We ran the study of a defect (r2SCAN, against HSE06's band edges) on interstitial Na in Cu2HgSnSe3S (Cm) and found that its defect's formation energy in mid-gap, under the growth that favours it is 0.92 eV and its interstitial's formation energy in mid-gap, from its element is -0.93 eV.
When interstitial H in MgSc2S4 (Fd-3m) is calculated with the study of a defect (r2SCAN+rVV10, against HSE06's band edges), the defect's formation energy in mid-gap, under the growth that favours it is 1.37 eV.